Calculated properties

r2SCAN predicts that cubic Si [Fd-3m, cubic] (in tension along [111], other stresses relaxed) has a transverse strain along [1-10] at 1% tensile strain of -0.2 %, a transverse strain along [1-10] at 2.5% tensile strain of -0.4 %, a transverse strain along [1-10] at 5% tensile strain of -0.7 %, a transverse strain along [1-10] at 7.5% tensile strain of -1.0 %, a transverse strain along [1-10] at 10% tensile strain of -1.2 % and a transverse strain along [1-10] at 12.5% tensile strain of -1.4 %.
ωB97M-V/SMD//B3LYP-D4 with no outer waters gives the aqueous conversion of [Ni(C6H8N3O2)(H2O)3]⁺ (octahedral, triplet, ligand bound by 1 amine N, 1 carboxyl O and 1 ring N, protonated at ring N) to [Ni(C6H8N3O2)(H2O)2]⁺ (square pyramidal, triplet, ligand bound by 1 amine N, 1 carboxyl O and 1 ring N, protonated at ring N) (balanced by liquid water; ligand, in any protonation state: L-histidinate) (remark: not checked against measurements) a ΔG⦵ at 25 °C of 26.5 kJ/mol.
scalar-relativistic r2SCAN predicts that a free pair of neutral hydrogen and iodine atoms (lowest electronic state found, the interaction energy over the bare nuclei's repulsion) (remark: not checked against measurements) has a ratio of the interatomic potential to the unscreened nuclear Coulomb repulsion at 0.05 Å of 0.646, a ratio of the interatomic potential to the unscreened nuclear Coulomb repulsion at 0.07 Å of 0.564, a ratio of the interatomic potential to the unscreened nuclear Coulomb repulsion at 0.1 Å of 0.467, a ratio of the interatomic potential to the unscreened nuclear Coulomb repulsion at 0.125 Å of 0.404, a ratio of the interatomic potential to the unscreened nuclear Coulomb repulsion at 0.15 Å of 0.355 and a ratio of the interatomic potential to the unscreened nuclear Coulomb repulsion at 0.2 Å of 0.283.
r2SCAN + Boltzmann transport with electron-phonon scattering gives B2 RuAl (remark: this method missed its lab check) an electron-phonon resistivity ρ_e-ph at T = 295 K of 6.68 μΩ·cm and an electron mean free path λ at 295 K, from the ρλ product and the phonon-limited resistivity of 8.33 nm.
LDA gives Y-substituted polar orthorhombic Hf0.5Zr0.5O2 with Y on 6.25% of cation sites and 1.56% of the O sites vacant to compensate it ((001) film at 0% biaxial strain, one quasi-random Hf15Zr15Y2O63 cell) (remark: not checked against measurements) a cell length a of 5.207 angstrom, a lattice constant b of 5.012 angstrom and a unit-cell dimension along the c axis of 5.042 angstrom.
r2SCAN predicts that AlN (wurtzite), O content 6.25% of anion sites, compensating cation vacancies 2.08% of cation sites ((0001) film at -3% biaxial strain, Al47N45O3 cell, single domain) (remark: not checked against measurements) has a second-order elastic constant C11 of 445 GPa, a second-order elastic constant C12 of 178 GPa, a second-order elastic constant C13 of 107 GPa, a second-order elastic constant C33 of 450 GPa and a second-order elastic constant C44 of 105 GPa.
PBEsol gives wz-GaN:Ca,Nb with 4.17% Ca and 2.08% Nb as percentages of all cation sites (stress-free, one quasi-random Ga45Ca2NbN48 cell) (remark: not checked against measurements) a static dielectric constant in the c-plane, strain-clamped of 10.65 and a low-frequency dielectric constant for E ∥ c, clamped cell of 11.96.
scalar-relativistic r2SCAN predicts that a free pair of neutral scandium and bromine atoms (lowest electronic state found, the interaction energy over the bare nuclei's repulsion) (remark: not checked against measurements) has a ratio of the interatomic potential to the unscreened nuclear Coulomb repulsion at 2 Å of -0.000483 and a ratio of the interatomic potential to the unscreened nuclear Coulomb repulsion at 2.2 Å of -0.000844.
r2SCAN on HSE06 geometries predicts that a copper-for-titanium substitution (Cu_Ti) in tetragonal SrTiO3 (charge -2, spin 1/2, about C1 symmetry, nucleus: Cu with 6 O at 1.98 to 2.11 Å, part of the defect and with the most spin) (remark: some of the distortion may be the host's own) has a site spin magnetisation (Voronoi-cell integration) of 0.708 electrons.
r2SCAN+rVV10 gives a pseudomorphic Au overlayer on Ta(100) (3 monolayers) a vacuum level relative to the Fermi level of 5.19 eV, a closest film–substrate contact to Ta, first film layer of 2.79 angstrom, a Bader partial charge per atom in the first layer of -0.68 e, an absolute Hirshfeld spin moment per atom of the top layer of 0.00 Bohr magnetons and an ε_d − E_F (top layer) of -3.26 eV.
r2SCAN ΔSCF on r2SCAN+rVV10 geometries predicts that an F atom (bonded to S, and to Hf of the surface) of intact adsorbed SF6 on pristine (-111) facet of m-HfO2 (coverage 0.76 per nm²) (remark: not checked against measurements; less sure, as electrons probably drifted into a level that the hole pulls down) has a F 1s binding energy shift relative to F bonded to S in gas-phase SF6 of -0.73 eV and a screening term in ΔE_B(F 1s) relative to S-bound F in SF6(g) of -1.62 eV.
HSE06 on r2SCAN geometries predicts that an In atom (bonded to 5 O; to 6 O without the defect; 2.25 Å from the defect) at an O vacancy (charge 0; the missing O was bonded to 2 In and 1 Ga; nearest metals In at 1.8 Å, In at 2.3 Å, Ga at 2.6 Å, Ga at 3.0 Å and Ga at 3.3 Å) in amorphous mixed oxide of indium, gallium and zinc in the atomic proportions 3:2:1 (remark: such values missed their lab check, which had only other elements; a learned potential made the glass; it may ionize in a larger cell) has a ¹¹⁵In quadrupolar coupling constant C_Q of -204 MHz.
r2SCAN predicts that F at a vacancy trap on the Al sublattice of tetragonal NbAl3 [I4/mmm, tetragonal] (the lowest of the inequivalent Al sites, F next to 1 Al and 2 Nb) (remark: not checked against measurements) has an E_b of interstitial F to the vacancy (no ZPE, E_b > 0 for attraction) of 1.52 eV and an interstitial F–vacancy binding energy including zero-point energy (positive = attractive) of 1.54 eV.
ωB97X-D3(BJ) predicts that gaseous C2F (name: fluoroethynyl radical) has a minimum Hirshfeld atomic charge q(C) of -0.16 e, a highest Hirshfeld charge on any C atom of 0.11 e, a Hirshfeld charge of the fluorine atom of 0.04 e, a min. Hirshfeld spin on one C atom of 0.44, a max. Hirshfeld spin on any one C atom of 0.46 and a Hirshfeld spin population ρ_spin(F) of 0.10.
CCSD(T)//ωB97X-D3(BJ) gives gaseous c-C5H10 (name: cyclopentane) a vertical ionization potential of 11.42 eV and an adiabatic ionisation potential (AIP) of 10.26 eV.
r2SCAN predicts that a phosphorus interstitial defect (P_i) in 3C-SiC has a Bader charge on P for defect charge state q = +2 of -0.85 e and a Bader charge on P for defect charge state q = 0 of -0.94 e.
r2SCAN+rVV10 predicts that the reaction [C4H9N]H* + Hf(NMe2)4 → [C4H9N]Hf(NMe2)3* + HNMe2 (Hf(NMe2)4 = tetrakis(dimethylamido)hafnium) at a full inhibitor layer of butylamine (bound by BuNH2 → C4H10N* + ½ H2; 2.5 per nm²) on bare Ru(0001) (1.57 nm² cell) (remark: not checked against measurements; an unconfirmed saddle) has a saddle-point energy relative to the isolated reactants of 0.10 eV and an activation barrier relative to the adsorbed state of 1.10 eV.
r2SCAN+rVV10//rev-vdW-DF2 gives the splitting of an adsorbed H2 molecule into 2 H adatoms on O-precovered Rh(111), O coverage 9.9 nm⁻² (1.01 nm² cell) (remark: not checked against measurements; the search may have missed a lower arrangement of the layer; the slab's lower magnetic state isn't used) a surface reaction energy ΔE, each adsorbate in its own cell of -0.24 eV.
CCSD(T)//ωB97X-D3(BJ) predicts that the gas-phase dissociative electron attachment e⁻ + SiH3(OiPr) → SiH2(OiPr)⁻ + H (remark: not checked against measurements) has a 0 K thermochemical threshold energy of 2.61 eV.
HSE06 + Boltzmann transport with a constant mean free path predicts that tetragonal BaRhGe3 [I4mm, tetragonal] (r2SCAN structure) (remark: not checked against measurements) has an orbital magnetoresistance with the field perpendicular to the current (three-axis average, field × mean free path = 100 T nm) of 0.86 %, an orbital magnetoresistance with the field perpendicular to the current (three-axis average, field × mean free path = 1000 T nm) of 26 %, an orbital Δρ_∥/ρ_0 averaged over three axes at Bℓ = 100 T·nm of 0.27 % and an orbital Δρ_∥/ρ_0 averaged over three axes at Bℓ = 1000 T·nm of 8.6 %.
PBEsol gives Cl randomly substituted for N in cubic HfN [Fm-3m, cubic] (5.8 per 100 lattice sites, or 12% of the N sites) a D_calc of 13.6 g/cm^3 and a volume change relative to the perfect crystal with the same number of lattice sites (uncertainty at least 0.5 percentage points) of 5.4 %.
optB88-vdW//rev-vdW-DF2 gives the reaction 6 Mo(s) + Si2H6(g) → 2 Mo3Si(s) + 3 H2(g) (remark: not checked against measurements) an electronic contribution to the reaction energy of -2.51 eV, a Gibbs free energy of reaction at 200 °C and 1 bar partial pressure of each gas of -3.47 eV, a Gibbs free energy of reaction at 300 °C and 1 bar partial pressure of each gas of -3.64 eV and a Gibbs free energy of reaction at 400 °C and 1 bar partial pressure of each gas of -3.82 eV.
RPBE-D3//r2SCAN+rVV10 gives Cl2 adsorbate on dimerized Si0.5Ge0.5(100), 2×1 reconstruction, every dimer atom carrying exactly one Cl (coverage 0.82 per nm², intact) (remark: not checked against measurements; one random arrangement of the alloy; at best metastable, as a reacted form is lower in r2SCAN+rVV10) an adsorption energy E_ads (negative = exothermic) of -0.14 eV.
r2SCAN+rVV10 predicts that layered hexagonal GaN doped with 2.08 cat% B, held flat (stress-free, one quasi-random Ga47BN48 cell) has an average Bader charge of Ga of 1.70 e, an average Bader charge of B of 2.26 e and an average Bader charge of N of -1.72 e.